Calculated properties

formula; space group; system; method; remark; result
Cd1 Mg2 Sn1 Te4; I-4; -; DFT-PBEsol; -; extinction coefficient k at 193 nm 2.090
C11H17NO3; P1; +1.5% axial strain in the [001] direction; r2SCAN+D3(BJ); doubtful; conduction-band effective mass 4.91 m0